KNa2P(110) surface (space group Fm-3m, #225), 5.1 Å film
functional: LAK
E_vac − E_VBM: 2.4 eV

digallium trisulfide(010) surface (space group Cm, #8), 5.5 Å film
functional: HSEsol
E_vac − E_VBM: 6.3 eV

ordered In0.6Al0.4Sb(11-20) surface (space group R3m, #160), 4.5 Å film
functional: TASK
E_vac − E_VBM: 5.1 eV

SrAgTeF(100) surface (space group P4/nmm, #129), 10.7 Å film
functional: DFT (LDA)
E_vac − E_VBM: 3.3 eV